Ti2AgGa4Al (P4/mmm)
functional: r2SCAN
formation energy from the elements: -0.3 eV per atom

B12CuLiSi2 (Cc)
functional: HSE06
calculated smallest direct band-gap energy Eg,dir: 2.49 eV

Ni9O14 (P-1)
functional: r2SCAN+U
magnetic moment per atom: 0.0 μ_B/atom

AlBiHf2O16Ti4 (P2/c)
functional: r2SCAN+rVV10
magnetic moment per atom: 0.0 μ_B/atom